Formula, Symmetry, System, Method, Ionisation energy [eV]
Na2Fe2OSe2, I4/mmm, "(100) surface, 4.0 Å film", DFT-r2SCAN, 3.7
silicon(II) sulfide, -, atomically thin sheet, DFT-HSE06, 5.5